Simulation summary

non-crystalline InGaZnO4 formed by cooling at 3 kelvin per picosecond, O atom (bonded to 1 In and 3 Zn at 1.92 to 2.15 Å), undefected host, quenched structure no. 8; r2SCAN with semicore states (remark: such values missed their lab check; a learned potential made the glass); ¹⁷O C_Q 1.03 MHz